PET-OMat-S+D3(BJ) (machine-learned potential) run on ordered Ta0.5Nb0.5P (space group Pc, No. 7), -1% equibiaxial strain in (001) finished: elastic strain energy = 3.743 meV per atom, average of the two in-plane principal stresses (tension taken as positive) = -4.002 GPa
Tersoff (force field) run on wurtzite carborundum, -0.5% equibiaxial strain in (0001) finished: elastic strain energy = 0.970 meV per atom, average of the two in-plane principal stresses (tension taken as positive) = -3.111 GPa
non-SCC DFTB (tight binding) run on orthorhombic tridymite (silicon(IV) oxide) (space group C222_1, No. 20), +2% equibiaxial strain in (001) finished: elastic strain energy = 2.654 meV per atom, average of the two in-plane principal stresses (tension taken as positive) = 1.522 GPa
GFN1-xTB (tight binding) run on ordered Sn0.1Si0.4Ge0.5 (space group Cm, No. 8), ε = -3% along [001], all other strain components zero finished: elastic strain energy = 9.461 meV per atom, uniaxial stress (+ tensile, − compressive) = -4.313 GPa
PBE run on Ga2TeSe, sheet, -0.5% biaxial strain in its plane finished: elastic strain energy = 0.531 meV per atom, mean in-plane stress (σ_xx + σ_yy)/2 (negative in compression) = -0.384 N/m
PBE run on CdMgSSe (space group P3m1, No. 156), -0.75% equibiaxial strain in (0001) finished: elastic strain energy = 0.924 meV per atom, average of the two in-plane principal stresses (tension taken as positive) = -0.647 GPa
MACE-MPA-0 (machine-learned potential) run on In7P3Sb4 (space group Imm2, No. 44), ε = +1% along [100], all other strain components zero finished: elastic strain energy = 0.802 meV per atom, uniaxial stress (+ tensile, − compressive) = 0.805 GPa
SCAN run on AlInN2 (space group R-3m), +0.75% uniaxial strain along [0001] finished: elastic strain energy = 0.628 meV per atom, uniaxial stress (+ tensile, − compressive) = 3.347 GPa
r2SCAN run on IrCo2NiAl4 (space group Pmmm, No. 47), -0.75% equibiaxial strain in (001) (remark: doubtful) finished: elastic strain energy = 1.317 meV per atom, average of the two in-plane principal stresses (tension taken as positive) = -2.256 GPa
PET-OMat-S (machine-learned potential) run on SnSi5Ge6 (space group P3m1, No. 156), +3% biaxial strain in (0001), no Poisson relaxation finished: elastic strain energy = 19.74 meV per atom, average of the two in-plane principal stresses (tension taken as positive) = 4.267 GPa
PBE run on ordered Na0.25Rb0.75H (space group Pmmm, No. 47), uniaxial [010] strain of -1% finished: elastic strain energy = 0.378 meV per atom, uniaxial stress (+ tensile, − compressive) = -0.264 GPa
SevenNet-0 (machine-learned potential) run on In3Ga2P2As3 (space group R3m, No. 160), -0.5% equibiaxial strain in (0001) finished: elastic strain energy = 0.395 meV per atom, average of the two in-plane principal stresses (tension taken as positive) = -0.490 GPa
SevenNet-l3i5 (machine-learned potential) run on TiSnS4 (space group Imma, No. 74), uniaxial [010] strain of +0.5% finished: elastic strain energy = 0.086 meV per atom, uniaxial stress (+ tensile, − compressive) = 0.239 GPa
PET-OMAD-S (machine-learned potential) run on WMo3N4 (space group P-6m2), +3.6% shear strain between [11-20] and [1-100] finished: elastic strain energy = 6.812 meV per atom, stress in shear = 6.357 GPa
MACE-MPA-0 (machine-learned potential) run on ordered NiGe0.25Si0.75 (space group Amm2, No. 38), +1.5% biaxial strain in (001), no Poisson relaxation finished: elastic strain energy = 5.485 meV per atom, average of the two in-plane principal stresses (tension taken as positive) = 4.711 GPa
PET-OMat-S (machine-learned potential) run on Sr7CaTi8O24 (space group Pm-3m), +0.5% biaxial strain in the (111) plane finished: elastic strain energy = 0.640 meV per atom, average of the two in-plane principal stresses (tension taken as positive) = 1.655 GPa